We ran r2SCAN on Ca2Ir3PdGa4 (space group P-4m2) and found that its E_f is -0.7 eV/atom.
We ran r2SCAN+U on RbCrSnO₄ (space group Pm) and found that its abs(m_spin) on Cr (SOC) is 2.49 Bohr magnetons.
When CaAu10Sn (space group Pmmm) is calculated with r2SCAN, the mean atoms-in-molecules (AIM) basin volume for Ca is 14.8 Å3, the mean atoms-in-molecules (AIM) basin volume for Au is 20.8 Å3 and the mean atoms-in-molecules (AIM) basin volume for Sn is 24.9 Å3.
We ran r2SCAN on TiNb₅Rh₆ (space group Immm) and found that its absorption cross section per unit volume of a small sphere in water from 400 to 700 nm is 10 μm²/μm³ and its absorption cross section per unit volume of a small sphere in water from 700 to 1350 nm is 3.1 μm²/μm³.